At the r2SCAN level, intact Ge–Ge bond close to the GeO2/Ge(001) interface (1.1 Å into the Ge from interface 1, total charge 0, reaction: among the atoms of Ge-Ge + NH3, a step that breaks Ge-Ge, Ge-Ge, Ge-N and N-H and forms Ge-H, Ge-N and Ge-H) (remark: one path at one site in one model; a more direct path may be much lower; only H's modes are counted; not checked against measurements) shows a ΔE_ZPE‡ (forward, H) of -0.210 eV, a zero-point vibrational energy (ZPVE) correction to the forward barrier height, deuterium case of -0.149 eV, a change in reverse barrier height due to zero-point energy, H case of -0.046 eV, a zero-point correction to the reverse barrier with deuterium of -0.032 eV, a ZPE(final state) − ZPE(initial state), H isotope of -0.165 eV and a ZPE correction to the reaction energy (D) of -0.117 eV.
According to r2SCAN, zinc-blende-type GaN alloyed with Mg and Zr at cation fractions of 16.7% and 16.7%, respectively (cell and ions relaxed to zero stress, single Ga32Mg8Zr8N48 SQS cell) (remark: not checked against measurements) has a cell length a of 4.616 Å.
According to HSE06 + transition-state theory with r2SCAN prefactors, H interstitial in amorphous Ga2O3 (180-atom supercell, sample 7) (remark: a learned potential made the glass; the activation energy is too high, to judge by measurements) has a log10(D [cm²/s]) (q = +1, T = 100 °C) of -17.7, a log10(D [cm²/s]) (q = +1, T = 200 °C) of -14.4, a log10(D [cm²/s]) (q = +1, T = 300 °C) of -12.2 and a log10(D [cm²/s]) (q = +1, T = 400 °C) of -10.7.
At the r2SCAN level, the noncentrosymmetric orthorhombic Pca2₁ polymorph of Hf0.5Zr0.5O2 (biaxially strained (+2%) (111) film, one Hf16Zr16O64 special quasi-random supercell, monodomain state, direction 1 the long axis and direction 3 the polar axis, with P measured from fluorite) (remark: not checked against measurements) shows an elastic constant C44 of 84 GPa, an elastic constant C55 of 65 GPa and an elastic constant C66 of 110 GPa.
At the r2SCAN+rVV10 level, hexagonal wurtzite ZnO having Na on 4.17% of its cation sites and compensating vacancies on 2.08% of its O sites (cell and ions relaxed to zero stress, single Zn46Na2O47 SQS cell) shows a mass density of 5.546 g/cm3, an effective polar phonon frequency (⊥ c) of 402 cm-1 and an effective frequency of polar phonons polarised along c of 371 cm-1.
At the LAK ΔSCF on r2SCAN geometries level, an O atom (of a hydroxyl; neighbours Zn at 2.01 Å (which has 5 O), In at 2.25 Å (4 O); H at 0.981 Å; 0.98 Å from the defect) at interstitial H (charge -1; as a hydroxyl; nearest metals Zn at 2.4 Å, Zn at 2.4 Å, Zn at 2.6 Å, In at 2.9 Å and In at 3.0 Å) in amorphous indium gallium zinc oxide with an atomic ratio of In:Ga:Zn = 2:1:2 (remark: a learned potential made the glass; it may ionize in a larger cell; metals trap two of the electrons, and in HSE06 such forms are almost never as stable as charge +1; includes a lasting rearrangement of the glass; without the cell's charged background, about 0.2 eV higher per unit of positive charge) shows an oxygen 1s core-level binding energy minus its mean value in the film without defects of 0.09 eV.
According to r2SCAN with semicore states, an O atom (bonded to 2 In and 1 Ga at 1.86 to 2.16 Å) in low-density a-InGaZnO4 model with ρ = 4.75 g·cm⁻³ (quenched, defect-free, sample ID 8) (remark: such values missed their lab check; a learned potential made the glass) has an electric quadrupole coupling constant C_Q of the O-17 nucleus of 4.78 MHz.
According to ωB97M-V//PBE0-D3(BJ), the gas-phase reaction Rh(EtCp)(chd) + NH3 → Rh(NH2)(chd) + EtCpH (chd: 1,3-cyclohexadiene) (remark: not checked against measurements; the saddle lies below the separated products; the barrier from the reactants' complex may be much higher) has a one-step barrier height in enthalpy at 298 K with respect to the free reactants of 170.6 kJ mol⁻¹, a Δ‡G (one step, 298 K, 1 bar, from separated reactants) of 216 kJ mol⁻¹, a Δ‡G (one step, 500 K, 1 bar, from separated reactants) of 248 kJ mol⁻¹ and a Δ‡G (one step, 700 K, 1 bar, from separated reactants) of 279 kJ mol⁻¹.
At the r2SCAN-D4//PBE0-D3(BJ) level, the gas-phase reaction SiH3(vinyl) → SiH4 + C2H2 (remark: not checked against measurements) shows a single-step barrier height in enthalpy at 298 K of 377.9 kJ mol⁻¹.
According to RPBE, Si on the W site at the coincidence interface between tetragonal WSi2(110) and Ta-terminated TaN(0001) in the WC structure (one antisite atom per 0.71 nm², 4:9 coincidence of surface cells, 0.2° rotation, TaN strained by 3.1% and 2.3%) (remark: not checked against measurements; an idealized interface, with no sites tried inside the TaN) has a lowest segregation energy, referenced to a substitutional site in bulk WSi2 (negative values favour segregation) of -3.54 eV.
According to transition-state theory on ωB97M-V//r2SCAN+rVV10, the reaction Mo(NtBu)2(NMe2)2 → MoC12H30N4* (in which the surface's N-Si bond parts; Mo(NtBu)2(NMe2)2 = bis(tert-butylimido)bis(dimethylamido)molybdenum) on NH2/NH-terminated amorphous Si3N4 (4.3 NH2/nm², 4.3 NH/nm²) (2.33 nm² slab cell, gas phase at 10 Pa) (remark: r2SCAN+rVV10 missed its lab check on sticking probabilities; its edge-sharing tetrahedra may be unusually reactive; one patch of a glass that a learned potential made; the slab has a lower form; with estimated vibrations) has a log10 of the first-order rate constant for reaction of the adsorbed species, in s⁻¹, at 250 °C of -2.7.
According to LDA, La-substituted wurtzite Al0.67Sc0.33N (8.33% cation-site substitution) ((0001) thin film under -1% biaxial strain, one quasirandom Al28Sc16La4N48 supercell) (remark: the same calculation in r2SCAN+rVV10 missed its lab check) has an ion-clamped dielectric constant perpendicular to c of 5.96 and an ε∞ parallel to c of 6.10.
At the HISS level, defect complex of Al_Zn and H near the interface of amorphous Al2O3 on amorphous InGaZn4O7 (0.1 Å into the a-InGaZn4O7 from interface 1) (remark: one site in one model; the passivant doesn't stay bonded at the defect; not checked against measurements) shows a detachment energy of hydrogen as a free atom, with the charge state staying at +1 of -0.19 eV.
At the PBEsol level, the cadmium impurity atom on the (111) facet of nickel in #225 (Cd substituting for a surface-layer Ni atom at the foot of the close-packed B-type step (triangular microfacet) on unreconstructed vicinal (332), terrace width 11.3 Å, one Cd per 7.3 Å of step) shows a Cd magnetic moment of 0.0 μ_B.
According to r2SCAN+rVV10 with HSE06 band edges, a B-for-Te substitution in 2H-molybdenum(IV) telluride (remark: a further charge may be stable) has a maximum stable charge state of 0.00 e and a lowest stable charge state of -1 e.
According to ωB97X-D3(BJ), gaseous WHCl5 (name: pentachlorohydridotungsten) has a distance between W and H of 1.652 Å, a length of the shortest bond between central W and ligand Cl of 2.247 Å, a longest center-to-ligand W–Cl distance of 2.291 Å, a smallest chlorine–tungsten–chlorine angle of 83 degrees, a largest ∠Cl–W–Cl of 145 degrees and a smallest chlorine–tungsten–hydrogen angle of 71 degrees.
At the r2SCAN+rVV10 level, monolayer HfS2 on monolayer ZrS2 (parallel, AbC BcA stacking) (stacking sequence read from the bottom up, capital letters denote anions, lattice-matched by strain) (remark: not checked against measurements) shows a stacking energy relative to AbC AbC of 20.97 meV per unit cell, a perpendicular distance between facing atomic planes of neighbouring layers of 3.147 Å, a potential step ΔV (upper minus lower vacuum) of 11.6 mV, an ω_shear (rigid layers) of 11.9 cm-1, a rigid-layer LBM frequency of 33.8 cm-1 and a bottom-to-top interlayer electron transfer Δn of -0.32 ×10¹² cm⁻².
At the r2SCAN+rVV10 level, the reaction Si-O + HBr → Si-Br + H-O of one molecule with one Si-O bond in organosilicate glass (SiCOH) with one methyl group to each Si (modelled as Si22C22O33H66) (at one 1.64 Å bond picked for a low transition state, with the attacked Si bonded to O at 1.62, O at 1.64, O at 1.65 and C at 1.84 Å, and the leaving O to 2 Si at an angle of 127° to the bond) (remark: the glass is a bond-switching model) shows a zero-point shift in the energy of the molecular precursor state at the bond (free gas and empty glass as reference) of 0.04 eV and a ZPE-corrected minus uncorrected reaction energy (both measured from the free gas and the empty glass) of 0.13 eV.
At the ωB97M-V//ωB97X-D3(BJ) level, the process AlFI(g) + e⁻ → AlI(g) + F⁺(g) + 2e⁻ (remark: not checked against measurements) shows a 0 K thermochemical threshold energy of 21.96 eV.
At the r2SCAN level, an O atom (bonded to 3 Ga and 1 Zn; 2.79 Å from the defect) at an O vacancy holding two H (charge 0; as two H on metals; the missing O was bonded to 1 Ga and 3 Zn; nearest metals Ga at 1.8 Å, Zn at 2.0 Å, Zn at 2.2 Å, Zn at 2.2 Å and Ga at 3.0 Å) in amorphous indium gallium zinc oxide with an atomic ratio of In:Ga:Zn = 1:3:2 (remark: such values missed their lab check; a learned potential made the glass) shows an electric quadrupole coupling constant C_Q of the O-17 nucleus of -2.21 MHz and an asymmetry parameter η of the electric field gradient tensor of 0.72.
According to B2GP-PLYP-D3(BJ)//ωB97X-D3(BJ), the reaction Mn(OH)(CO)3(g) + e⁻ → Mn(CO)3⁻(g) + OH(g) (remark: not checked against measurements; the double hybrid and the other functionals disagree; a ground state's spin is unsure) has a 0 K thermochemical threshold energy of 4.54 eV.
According to HSE06 on r2SCAN+rVV10 geometries, an Si_Al + C_N complex at the (21-30)-plane 180° domain wall in wurtzite AlN (kinked IDB*, kink spacing 2½ cells, migrating by kink motion, charge state 0, defect at fractional coordinates (0.333, 0.667, 0) and (0.333, 0.667, -0.5) of the nonpolar parent cell, one defect per 82 Å² of wall) (remark: not checked against measurements) has a defect binding energy at the domain wall, where positive values favor binding of 0.106 eV and an absolute energy difference between the two domains of 0.745 eV.
According to PBE0-D3(BJ)/SMD//B3LYP-D4 with 12 explicit outer waters, the formation of [Pd(C3H4N2)(OH)(H2O)2]⁺ from [Pd(H2O)4]²⁺ and C3H3N2⁻ with release of H2O in aqueous solution (ligand, in any protonation state: imidazole) (remark: the same calculation in ωB97M-V/SMD missed its lab check; the method's mean absolute error on like measurements is 2.2 log units; a structure keeps a stray imaginary mode) has a decadic logarithm of the complexation constant at 25 °C of 22.5.
At the HSE06 on r2SCAN+rVV10 geometries level, an anatase TiO2 supercell of 8 formula units with 2 Al substituting for Ti and 2 F for O (relaxed to zero stress, lowest-energy configuration sampled, SG P2221) (remark: not checked against measurements) shows a calculated energy gap of 3.7 eV.
According to RPBE ΔSCF on r2SCAN+rVV10 geometries, a Si atom (in C2H6NSi; bonded to N, and to 3 Ru of the surface) of reacted SiH3(NMe2) (split into C2H7NSi (on Ru) and 2 × H (on Ru)) on Ru(0001)-(2×2) with 0.25 ML of O in hcp sites (surface coverage 0.99 nm⁻²) (remark: not checked against measurements; other products may be lower) has a core-level Si 2p3/2 binding-energy shift (relative to Si bonded to 3 H and N in gaseous SiH3(NMe2), after adding the adsorbate-free surface's work function) of -1.82 eV.
At the r2SCAN-D4/SMD//B3LYP-D4 level, the aqueous cleavage of the Zr-O bond of ZrF3-OZr(OH)3 (a cluster model of ZrO2) by F⁻ (3 further explicit waters, etchant at 1 mol/L, a path on which the metal first binds the new group) (remark: this method missed its lab check; the metal has fewer neighbors than in many solids, so may react far more easily than its film; the metal may hold too few waters; ωB97M-V's barriers on metals are below measured ones; forms with a further bridge, which can be much lower, were left out) shows an overall free-energy barrier ΔG‡ (25 °C, largest climb from the reactants or any earlier minimum) of 64.2 kJ mol⁻¹ and a log10 of the Eyring rate constant per bond (s⁻¹) at 25 °C and 1 M etchant of 1.6.
According to ωB97M-V//ωB97X-D3(BJ), the gas-phase dissociation BF3(NCMe)⁻ → BF3⁻ + MeCN (NCMe: acetonitrile) (remark: not checked against measurements) has a dissociation energy (T = 0 K) of 1.55 eV.
According to a collision-limit estimate on PBE0-D3(BJ) with Lindemann falloff, the gas-phase reaction RuOF3 → RuOF2 + F (remark: not checked against measurements; a ground state's spin is unsure) has a log₁₀ kub (s⁻¹), upper bound at T = 300 °C and p(N2) = 100 Pa of -11.9.
According to r2SCAN+rVV10, the band of the antisymmetric Si-Cl stretch of Cl bonded to Si (mixed with the skeletal bend at Si bonded to C, two Cl and O; one mode per cell) at the reacting site after the step O-H* + Si(nPr)Cl3 → O-Si(nPr)Cl2* + HCl on OH-terminated amorphous SiO2 (4.1 OH nm⁻²) (1.5 nm² supercell) (remark: such values missed their lab check in r2SCAN+rVV10; one small patch, and a learned potential made the glass; the product may have lower forms) has an ω_harm of 563 cm-1 and a harmonic wavenumber with deuterium substituted for hydrogen of 561 cm-1.
According to r2SCAN, interstitial Be (Be_i) diffusion in 4H-carborundum in #186 (path: the lowest for long-range travel within one plane, charge +2) (remark: not checked against measurements) has an activation energy for migration of 1.93 eV, a migration volume (positive if pressure raises the barrier) of 2.6 Å3, a ∂Em/∂ε_biax in the (001) plane, tensile strain positive of -23 meV/%, a lowest (signed) strain coefficient of the migration energy among orientations, under uniaxial tension along [100] of -18 meV/% and a (∂Em/∂ε)_max over orientations, uniaxial stress along [100], tension positive of -5 meV/%.
At the r2SCAN with HSE06 band edges + a polaron self-interaction correction level, a Zr-for-Sc substitution in cubic scandium sesquioxide in #206 (Wyckoff 8a site, 6-fold coordinated by O, mean neighbour distance 2.12 Å) (remark: a charge may not be stable; this method missed its lab check on levels) shows a zero-phonon line for hole capture in charge state 0 of 4.91 eV, a reorganization energy for hole capture by the q = 0 defect of 0.89 eV, a mean phonon energy of the q → q + 1 hole-capture transition with q = 0 of 71 meV, a S (Huang–Rhys, lower bound) for h⁺ capture at q = 0 of 12.6, a crossing-point barrier for nonradiative multiphonon hole capture by the center in charge state 0 of 4.51 eV and a photoluminescence linewidth at 300 K for recombination of a valence-band hole with the defect in charge state 0 of 0.63 eV.
According to r2SCAN, Os on Zr's site in monoclinic ZrO2 in P21/c (in its lowest form at each charge) (remark: not checked against measurements) has an Ω_rel for q = +1 with EF at the valence-band maximum of -1.6 Å3 and a relaxation volume in charge state +1 with the Fermi level at the conduction band minimum of -1.5 Å3.